Task: estimate the Stillinger-Weber (force field) result for Hg4SSeTe2 (R3m).
Answer: VRH shear modulus G 16.23 GPa, modulus of elasticity (Hill average) 43.82 GPa, elastic stiffness c11 70.95 GPa, elastic stiffness c12 37.92 GPa, elastic stiffness c13 35.85 GPa and elastic stiffness c33 77.34 GPa

In the lab, GaS (P63/mmc) shows a smallest direct gap of 2.83 eV (single crystal, 298 K, peak position, possibly excitonic, reflection peak).
Q: What does GGA-PBEsol give for GaS (Pnnm)?
A: The calculated lowest direct bandgap is 2.153 eV.

Q: What does TM give for CdBa$_{2}$SeO$_{6}$ (Fm$\bar{3}$m)?
A: The atomic volume is 14 Å³/atom.

Q: What does GGA-PBEsol give for AgYLaCa (P4mm) (remark: without LO-TO splitting)?
A: The highest Γ-point phonon frequency is 153 1/cm.

Task: estimate the GGA-PBEsol result for Hg$_{7}$Se$_{6}$Te (R3m) (at a pressure of 1.5 GPa).
Answer: atomic volume 29 Å³/atom

Task: estimate the DFT-LDA result for AlMgPSe (R3m).
Answer: heat of formation -0.8 eV/atom

Q: What does HSE06 hybrid DFT give for AgW$_{3}$ (Immm) (remark: doubtful: it includes the strain energy of another functional's geometry)?
A: The heat of formation is 0.7 eV/atom.

Q: What does MN12-L give for L12 Pt3Ag (Pm-3m) (+1% uniaxial strain along [110])?
A: The mean magnitude of the group velocity on the Fermi surface is 4.457 10⁵ m/s.

Q: What does HSE06 hybrid DFT give for Mo2TaNbC4 (Pmmm)?
A: The mean density of states in a window of roughly ±0.2 eV centred on E$_{F}$ is 0.384 states/eV per atom.

Task: estimate the r²SCAN+SOC result for BaSrZn$_{2}$SiSn (P3m1).
Answer: heat of formation -0.5 eV/atom

Task: estimate the GGA-PBEsol result for Sn$_{2}$BaTl$_{2}$Te$_{4}$ (C2/m) (+1.5% strain applied along the [010] axis).
Answer: strain-induced change in total energy 0.921 meV per atom and uniaxial normal stress (compression negative) 0.562 GPa

Task: estimate the AM05 result for Mn$_{3}$HfP$_{2}$ (I4mm).
Answer: heat of formation -0.7 eV/atom